Simulation summary

Formula, Space group, System, Functional, Result
cubic Ga3Sc2La3O12, "Ia-3d, no. 230", -, DFT-PBEsol, density ρ 5.75 g/cm³; ΔE vs. competing phases -31 meV atom⁻¹
HfTa2C2, Fddd, (012) surface, DFT-r2SCAN, workfunction 3.64 eV
orthorhombic IrOs2P6, "Pnnm, no. 58", (103) surface plane, DFT-r2SCAN, workfunction 5.37 eV
VInO4-V, -, -, DFT-HSE06, calculated lowest direct bandgap 3.05 eV
CsLuSc2Zr2N6, P-3m1, -, DFT-PBEsol, volume 13.4 Å3/atom
tetragonal Ba2O3, "P4/nmm, no. 129", -, DFT-r2SCAN, ε∞ 3.70; lowest optical phonon frequency at Γ 35 cm⁻¹; max. Gamma-point phonon frequency (incl. LO/TO splitting) 916 cm⁻¹
orthorhombic AlCu2Te3, "Imm2, no. 44", -, DFT-r2SCAN, formation enthalpy -0.31 eV/atom
rhombohedral LaKSe2, "R-3m, no. 166", -, r2SCAN+rVV10, formation enthalpy -2.10 eV/atom
tetragonal CdFe3, "P42/mcm, no. 132", -, DFT-r2SCAN, area-averaged γ of the equilibrium crystal shape (ECS) 1.11 J m-2; fractional area of the dominant set of symmetry-equivalent faces on the Wulff polyhedron 66 %; flatness of the Wulff construction 1; elongation of the equilibrium morphology 1.51; sphericity (Wulff construction) 0.87; formation energy E_f of 5 nm NPs 0.317 eV/atom
monoclinic MnGeF8, "C2/m, no. 12", (100) surface plane, r2SCAN+rVV10, ionization potential (semilocal DFT) 10.11 eV; electron affinity χ from a semilocal functional 8.13 eV
hexagonal CuSb, "P63/mmc, no. 194", -, DFT-r2SCAN, formation enthalpy 0.04 eV/atom
LiReO3, P2/c, -, DFT-r2SCAN, volume 10.0 Å3/atom